{"formula": "monoclinic Cd2ZnS3", "sg": "Cm, #8", "case": "neutral Zn vacancy (site 2 of 2), supercell size: 36 atoms", "xc": "HSE06", "computed largest spacing between adjacent energy levels near the Fermi level [eV]": 1.902, "total spin magnetic moment of the cell [μB]": 2, "highest spin moment of any atom [μB]": 0.252}
{"formula": "trigonal elemental sulfur", "sg": "P3_221, #154", "case": "Pb at a substitutional site, on 1 of 54 sublattice sites", "xc": "LDA", "computed largest spacing between adjacent energy levels near the Fermi level [eV]": 1.757, "computed HOMO-LUMO energy gap ΔEHL [eV]": 1.757, "measured": "undoped S (Fddd): band gap 2.65 eV (298 K)"}
{"formula": "orthorhombic MgCrGaS4", "sg": "Imma, #74", "case": "neutral Ga antisite on the Cr site, supercell size: 28 atoms", "xc": "DD-r2SCANH", "computed largest spacing between adjacent energy levels near the Fermi level [eV]": 2.168, "computed HOMO-LUMO energy gap ΔEHL [eV]": 2.168, "total spin magnetic moment of the cell [μB]": 9, "highest spin moment of any atom [μB]": 2.951}
{"formula": "trigonal ScTlGeBr6", "sg": "P312, #149", "case": "In-for-Tl substitution, on 1 of 6 sublattice sites", "xc": "PBEsol", "computed largest spacing between adjacent energy levels near the Fermi level [eV]": 2.355, "computed HOMO-LUMO energy gap ΔEHL [eV]": 2.355}